{"compound": "monoclinic RbNbCl₆", "space_group": "C2/c", "system": "Zr atom occupying a Nb lattice site", "method": "the study of a defect (r2SCAN, against HSE06's band edges)", "defect emission peak energy [eV]": 0.59, "classical carrier capture barrier ΔE_b [eV]": 0.05}